Computed values

1. a-InGaZnO4 cooled at a rate of 270 × 10¹² K/s, Zn atom (bonded to 4 O; 3.20 Å from the defect) at an O vacancy holding one H (charge +1; as H on metal; the missing O was bonded to 1 In and 2 Ga; nearest metals Ga at 1.8 Å, Ga at 2.0 Å, In at 2.5 Å, In at 3.2 Å and Zn at 3.2 Å): LAK on r2SCAN geometries (remark: such values missed their lab check; a learned potential made the glass; includes a lasting rearrangement of the glass) electric quadrupole interaction constant C_Q(⁶⁷Zn) -24.2 MHz